Calculated properties

- wurtzite AlN (No. 186), defect pair of Mg on the Al site and Zn on the Al site, charge +1, spin 3/2, about C1 symmetry, nucleus: N with 3 Al at 1.91 Å and 1 Mg at 2.25 Å, with the most spin: DD-PBE0 on HSE06 geometries (remark: the ground state is unsure) ¹⁴N Fermi contact hyperfine constant 5.18 MHz, nitrogen-14 anisotropic hyperfine parameter (A∥ − a)/2 10.2 MHz, ¹⁴N nuclear quadrupole coupling constant 5.15 MHz, integrated spin magnetization in the atom's Voronoi volume 0.655 electrons
- wurtzite GaN (P63mc), Pd on Ga's site, charge +1, spin 1, about C3v symmetry, nucleus: N with 4 Ga at 1.93 to 1.95 Å, 4.92 Å from the atom with the most spin, mean of 6 alike: HSE06 ¹⁴N Fermi contact hyperfine constant 1.55 MHz, nitrogen-14 anisotropic hyperfine parameter (A∥ − a)/2 0.60 MHz, ¹⁴N nuclear quadrupole coupling constant 0.11 MHz, quadrupole asymmetry parameter 0.53, integrated spin magnetization in the atom's Voronoi volume 0.021 electrons, spin-up minus spin-down s occupation in the atom's PAW sphere 0.001 electrons
- beta-Si3N4 (P63/m), Si on N's site next to Si on N's site, charge +1, spin 1/2, on the N site with 3 Si at a mean 1.73 Å and the N site with 3 Si at a mean 1.73 Å, about C3 symmetry, nucleus: N with 3 Si at 1.78 Å, 5.29 Å from the atom with the most spin: HSE06 (remark: this charge is never the stable one) ¹⁴N Fermi contact hyperfine constant 8.19 MHz, nitrogen-14 anisotropic hyperfine parameter (A∥ − a)/2 3.42 MHz, ¹⁴N nuclear quadrupole coupling constant -1.40 MHz, quadrupole asymmetry parameter 0.00, integrated spin magnetization in the atom's Voronoi volume 0.064 electrons, spin-up minus spin-down s occupation in the atom's PAW sphere 0.004 electrons
- h-BN, Si on the B site, at the measured lattice, charge 0, spin 1/2, about C3v symmetry, nucleus: N with 2 B at 1.43 Å and 1 Si at 1.69 Å, 1.69 Å from the atom with the most spin, mean of 3 alike: DD-PBE0 on HSE06 geometries ¹⁴N Fermi contact hyperfine constant 19.5 MHz, nitrogen-14 anisotropic hyperfine parameter (A∥ − a)/2 3.50 MHz, ¹⁴N nuclear quadrupole coupling constant -1.30 MHz, integrated spin magnetization in the atom's Voronoi volume 0.066 electrons